Calculated properties

When AlBN<sub>2</sub> (R3m) (-1% biaxial strain in the (0001) plane) is calculated with GGA-PBE, the E(ε) − E(0) is 3.100 meV/atom and the average in-plane stress (σ<sub>xx</sub> + σ<sub>yy</sub>)/2 (tensile > 0) is -5.825 GPa.
We ran GGA-PBEsol on L12 NiAu3 (Pm-3m) (+3% uniaxial strain along [110]) and found that its E(ε) − E(0) is 2.785 meV/atom and its axial stress under uniaxial loading (tensile positive) is 1.709 GPa.
We ran GGA-PBE on AlCuSiSe<sub>4</sub> (I-4) (+3% biaxial strain in the (001) plane, other dimensions held) and found that its E(ε) − E(0) is 10.92 meV/atom and its average in-plane stress (σ<sub>xx</sub> + σ<sub>yy</sub>)/2 (tensile > 0) is 2.304 GPa.
When WZ aluminum arsenide (-3% biaxial strain in the (0001) plane) is calculated with GFN1-xTB (tight binding), the E(ε) − E(0) is 18.08 meV/atom and the average in-plane stress (σ<sub>xx</sub> + σ<sub>yy</sub>)/2 (tensile > 0) is -4.668 GPa.
We ran PBEsol+D3 on AgLaO<sub>2</sub> (P-6m2) (-3% biaxial strain in the (0001) plane) (remark: doubtful: it includes the strain energy of another functional's geometry) and found that its E(ε) − E(0) is -9.203 meV/atom.
When AlRbSiO<sub>4</sub> (P6<sub>3</sub>) (-1.5% uniaxial strain along [11-20]) is calculated with PET-OMAD-S+D3(BJ) (machine-learned potential), the E(ε) − E(0) is 0.901 meV/atom and the axial stress under uniaxial loading (tensile positive) is -1.317 GPa.
When NbPF (Cmmm) (-2.4% uniaxial strain along [010]) is calculated with GGA-PBEsol (remark: doubtful), the E(ε) − E(0) is 10.04 meV/atom.
We ran GFN1-xTB (tight binding) on wurtzite gallium phosphide (P6<sub>3</sub>mc) (+2% biaxial strain in the (0001) plane) and found that its E(ε) − E(0) is 8.374 meV/atom and its average in-plane stress (σ<sub>xx</sub> + σ<sub>yy</sub>)/2 (tensile > 0) is 2.877 GPa.
When GaPO4 (C2221) (+1.6% uniaxial strain along [010]) is calculated with SevenNet-0 (machine-learned potential), the E(ε) − E(0) is 0.408 meV/atom and the axial stress under uniaxial loading (tensile positive) is 0.540 GPa.
When a nanosheet of Mo<sub>2</sub>SeTe<sub>3</sub> (+0.5% uniaxial strain along a shortest lattice vector) is calculated with Stillinger-Weber (force field), the E(ε) − E(0) is 0.230 meV/atom and the uniaxial membrane stress (negative in compression) is 0.416 N/m.
When calcite-type AlBO3 (R-3c) (+3% biaxial strain in the (0001) plane, other dimensions held) is calculated with PET-OMat-S (machine-learned potential), the E(ε) − E(0) is 27.43 meV/atom and the average in-plane stress (σ<sub>xx</sub> + σ<sub>yy</sub>)/2 (tensile > 0) is 16.82 GPa.
We ran Stillinger-Weber (force field) on ZnCdSeTe (R3m) (+1% uniaxial strain along [1-100]) and found that its E(ε) − E(0) is 0.581 meV/atom and its axial stress under uniaxial loading (tensile positive) is 0.669 GPa.
We ran GFN1-xTB (tight binding) on Ge<sub>3</sub>Si (C2/m) (+1% uniaxial strain along [001]) and found that its E(ε) − E(0) is 0.737 meV/atom and its axial stress under uniaxial loading (tensile positive) is 0.986 GPa.
When WMo2N3 (P-3m1) (+3% biaxial strain in the (0001) plane) is calculated with PET-OMAD-S (machine-learned potential), the E(ε) − E(0) is 31.34 meV/atom and the average in-plane stress (σ<sub>xx</sub> + σ<sub>yy</sub>)/2 (tensile > 0) is 16.32 GPa.
We ran GGA-PBEsol on a nanosheet of Sb<sub>2</sub>Se<sub>2</sub>Te (+4.5% biaxial strain in its plane) and found that its E(ε) − E(0) is 28.47 meV/atom and its mean in-plane 2D stress (positive = tensile) is 3.386 N/m.
We ran PET-OMAD-S+D3(BJ) (machine-learned potential) on SbSBr (Pnma) (+1.5% biaxial strain in the (001) plane) and found that its E(ε) − E(0) is 1.780 meV/atom and its average in-plane stress (σ<sub>xx</sub> + σ<sub>yy</sub>)/2 (tensile > 0) is 0.771 GPa.